compound, space group, case, theory, result
HfTiO4, I-4m2, "(100) surface, 5.8 Å film", DFT-LDA, average nearest-neighbour interatomic distance 1.876 angstrom; vertical distance between the film's topmost and bottommost nuclei 4.756 angstrom; shortest interatomic distance d_min 1.734 angstrom
Zr3Cd, -, "(111) film, about 8 Å thick, with Tl for the outermost Cd", GGA-PBEsol, average nearest-neighbour interatomic distance 3.039 angstrom; out-of-plane distance between the outermost atoms 5.403 angstrom; nearest-neighbour separation between a substitutional atom and the host film 3.110 angstrom
PtSeTe, "P3m1, trigonal", "two-dimensional (2D) nanosheet, 2L", PBE+D3(BJ), average nearest-neighbour interatomic distance 2.609 angstrom; out-of-plane distance between the outermost atoms 27.55 angstrom; average interlayer spacing 14.83 angstrom
BN, "P-6m2, hexagonal", "two-dimensional (2D) nanosheet, 1 monolayer", rVV10, average nearest-neighbour interatomic distance 1.452 angstrom; out-of-plane distance between the outermost atoms 0.000 angstrom; a-axis length 2.516 angstrom
β-cristobalite SiO2, I-42d, "(110) surface, 7.1 Å film", r²SCAN, average nearest-neighbour interatomic distance 1.573 angstrom; vertical distance between the film's topmost and bottommost nuclei 6.123 angstrom; shortest interatomic distance d_min 1.514 angstrom
CuSnAs2, I-42d, "(110) surface, 6.2 Å film", GGA-PBE, average nearest-neighbour interatomic distance 2.525 angstrom; vertical distance between the film's topmost and bottommost nuclei 4.368 angstrom; shortest interatomic distance d_min 2.405 angstrom
InGaS2, R3m, "sheet, 2 layers", r2SCAN+D3(BJ), average nearest-neighbour interatomic distance 2.429 angstrom; out-of-plane distance between the outermost atoms 12.87 angstrom; average interlayer spacing 7.976 angstrom
1T-HfS2, "P-3m1, trigonal", "two-dimensional (2D) nanosheet, 5L", PBE+D3(BJ), average nearest-neighbour interatomic distance 2.543 angstrom; out-of-plane distance between the outermost atoms 25.95 angstrom; average interlayer spacing 5.756 angstrom